Calculated properties

gas-phase reaction Al(C2H5)2(hfac) → Al(C2H5)2 + hfac, hfac: hexafluoroacetylacetonate
functional: r²SCAN+rVV10//PBE0-D3(BJ)
remark: not checked against measurements
molar reaction enthalpy at 298 K: 577.5 kJ/mol

gas-phase reaction HfCp2Cl2 + Si(NH2)4 → Hf(NHSi(NH2)3)CpCl2 + CpH, second reactant: a molecular model of an amino group; surface modeled: silicon nitride
functional: ωB97M-V//ωB97X-D3(BJ)
remark: not checked against measurements; the new group bends back onto the metal, which a surface may not allow
ΔH of reaction at 298 K: 9.5 kJ/mol
Gibbs free energy change for the reaction at 100 °C and 1 bar: 7.6 kJ/mol
Gibbs free energy change for the reaction at 200 °C and 1 bar: 7.8 kJ/mol
Gibbs free energy change for the reaction at 300 °C and 1 bar: 8.2 kJ/mol
Gibbs free energy change for the reaction at 400 °C and 1 bar: 8.8 kJ/mol

the gas-phase ligand exchange TaCl5 + SiH3N(CH3)2 → Ta(N(CH3)2)Cl4 + SiH3Cl
functional: CCSD(T)//ωB97X-D3(BJ)
remark: not checked against measurements
ΔH of reaction at 298 K: -44.1 kJ/mol

gas-phase insertion WH2Cp2 + SiCl2 → WH(SiHCl2)Cp2
functional: ωB97M-V//ωB97X-D3(BJ)
remark: this method missed its lab check on transition metals' reaction enthalpies
ΔH of reaction at 298 K: -205.6 kJ/mol
Gibbs free energy change for the reaction at 100 °C and 1 bar: -140.3 kJ/mol
Gibbs free energy change for the reaction at 200 °C and 1 bar: -122.1 kJ/mol
Gibbs free energy change for the reaction at 300 °C and 1 bar: -103.9 kJ/mol
Gibbs free energy change for the reaction at 400 °C and 1 bar: -85.8 kJ/mol

gas-phase reaction Al(acac)(CH3)2 → Al(CH3)2 + acac, acac: acetylacetonate
functional: rev-vdW-DF2//PBE0-D3(BJ)
remark: not checked against measurements
molar reaction enthalpy at 298 K: 550.0 kJ/mol

the gas-phase reaction SiHF3 → SiF2 + HF
functional: PBE0-D3(BJ)
remark: not checked against measurements
molar reaction enthalpy at 298 K: 286.0 kJ/mol
ΔS_reaction (T = 298 K, P = 1 bar): 152 J/(mol K)

gas-phase reaction Si(NiPr2)(OMe)3 → SiH(OMe)3 + iPrN=CMe2
functional: ωB97M-V//PBE0-D3(BJ)
remark: not checked against measurements
enthalpy change of the reaction at 298 K: 144.0 kJ/mol
ΔG (298 K, 1 bar): 81 kJ/mol
ΔG (500 K, 1 bar): 38 kJ/mol
ΔG (700 K, 1 bar): -5 kJ/mol

the gas-phase reaction CF4 → CF3 + F
functional: rev-vdW-DF2//PBE0-D3(BJ)
molar reaction enthalpy at 298 K: 546.4 kJ/mol

gas-phase oxidative addition Ir(C2H4)Cp + CH3CH2I → Ir(C2H4)(C2H5)CpI
functional: r²SCAN-D4//ωB97X-D3(BJ)
remark: the same calculation in ωB97M-V missed its lab check on transition metals' reaction enthalpies
ΔH of reaction at 298 K: -203.1 kJ/mol

gas-phase protolysis Rh(MeCp)(chd) + HCl → Rh(chd)Cl + MeCpH, MeCpH: 1-methylcyclopentadiene, chd: 1,3-cyclohexadiene
functional: r²SCAN-D4//ωB97X-D3(BJ)
remark: the same calculation in ωB97M-V missed its lab check on transition metals' reaction enthalpies
ΔH of reaction at 298 K: 82.3 kJ/mol

gas-phase oxygen transfer MoO2(acac)2 + CO → MoO(acac)2 + CO2, acac: acetylacetonate
functional: ωB97M-V//ωB97X-D3(BJ)
remark: this method missed its lab check on transition metals' reaction enthalpies
ΔH of reaction at 298 K: -42.2 kJ/mol
Gibbs free energy change for the reaction at 100 °C and 1 bar: -41.6 kJ/mol
Gibbs free energy change for the reaction at 200 °C and 1 bar: -41.2 kJ/mol
Gibbs free energy change for the reaction at 300 °C and 1 bar: -40.7 kJ/mol
Gibbs free energy change for the reaction at 400 °C and 1 bar: -40.2 kJ/mol

metathesis reaction MoO2Br2 + AlH(CH3)2 → MoH(O)2Br + Al(CH3)2Br in the gas phase
functional: PW6B95-D3(BJ)//ωB97X-D3(BJ)
remark: not checked against measurements
ΔH of reaction at 298 K: -34.3 kJ/mol

the gas-phase reaction ZrCl3(OEt) → ZrHCl3 + MeCHO
functional: CCSD(T)//PBE0-D3(BJ)
remark: not checked against measurements
enthalpy change of the reaction at 298 K: 272.3 kJ/mol

gas-phase reaction MoCl3 → MoCl2 + Cl
functional: r²SCAN-D4//PBE0-D3(BJ)
molar reaction enthalpy at 298 K: 393.8 kJ/mol

gas-phase reaction Hf(CH3)2Cp2 + cyclo[NHSiH2NHSiH2] → Hf(NHSiH2NHSiH2(cyclo[CHCHCHCHCH]))(CH3)2Cp, second reactant: a molecular model of a silazane ring of two Si; surface modeled: silicon nitride
functional: ωB97M-V//ωB97X-D3(BJ)
remark: not checked against measurements; the new group bends back onto the metal, which a surface may not allow; a structure keeps a stray imaginary mode
ΔH of reaction at 298 K: 7.4 kJ/mol
Gibbs free energy change for the reaction at 100 °C and 1 bar: 69.3 kJ/mol
Gibbs free energy change for the reaction at 200 °C and 1 bar: 87.2 kJ/mol
Gibbs free energy change for the reaction at 300 °C and 1 bar: 105.0 kJ/mol
Gibbs free energy change for the reaction at 400 °C and 1 bar: 122.9 kJ/mol

the gas-phase reaction NbF3 → NbF2 + F
functional: ωB97M-V//PBE0-D3(BJ)
remark: not checked against measurements; a ground state's spin is unsure
molar reaction enthalpy at 298 K: 554.7 kJ/mol

gas-phase reaction WF6 + B(OH)(OSiH3)2 → W(OB(OSiH3)2)F5 + HF, second reactant: a molecular model of boron's hydroxyl; surface modeled: silica
functional: PBE0-D3(BJ)//ωB97X-D3(BJ)
remark: not checked against measurements
ΔH of reaction at 298 K: 7.5 kJ/mol

gas-phase reaction Al(CH3CH(CH2)CH3)2I → Al(CH3CH(CH2)CH3)(CH3CHCH2)I + CH3
functional: ωB97M(2)//PBE0-D3(BJ)
remark: not checked against measurements
molar reaction enthalpy at 298 K: 332.2 kJ/mol

gas-phase reaction Ta(NtBu)H(NEtMe)2 → Ta(NtBu)(NEtMe) + HNEtMe
functional: r²SCAN-D4//PBE0-D3(BJ)
remark: not checked against measurements
enthalpy change of the reaction at 298 K: 343.3 kJ/mol

the gas-phase reaction Co(acac)2 → Co(acac)(CH3) + CH3C(O)CHCO, acac: acetylacetonate
functional: optB88-vdW//PBE0-D3(BJ)
remark: not checked against measurements
molar reaction enthalpy at 298 K: 279.9 kJ/mol

gas-phase reaction Al(CH3)3 + Si(NH2)4 → Al(CH3)2(NH2) + Si(CH3)(NH2)3, second reactant: a molecular model of an amino group; surface modeled: silicon nitride
functional: ωB97M-V//ωB97X-D3(BJ)
remark: not checked against measurements
ΔH of reaction at 298 K: -29.6 kJ/mol
Gibbs free energy change for the reaction at 100 °C and 1 bar: -35.6 kJ/mol
Gibbs free energy change for the reaction at 200 °C and 1 bar: -37.6 kJ/mol
Gibbs free energy change for the reaction at 300 °C and 1 bar: -39.7 kJ/mol
Gibbs free energy change for the reaction at 400 °C and 1 bar: -41.9 kJ/mol

gas-phase reaction Al(CH3)3 + Si(OH)(OSiH3)3 → Al(CH3)2(OH) + Si(CH3)(OSiH3)3, second reactant: a molecular model of a lone silanol; surface modeled: silica
functional: r²SCAN-D4//ωB97X-D3(BJ)
remark: not checked against measurements
ΔH of reaction at 298 K: -40.6 kJ/mol

gas-phase reaction Al(CH3CH(CH2)CH3)F2 → Al(CH3)F2 + CH3CHCH2
functional: rev-vdW-DF2//PBE0-D3(BJ)
remark: the same calculation in ωB97M-V missed its lab check
molar reaction enthalpy at 298 K: 73.9 kJ/mol

gas-phase reaction BH2F → BF + H2
functional: r²SCAN+rVV10//PBE0-D3(BJ)
remark: not checked against measurements
molar reaction enthalpy at 298 K: 222.6 kJ/mol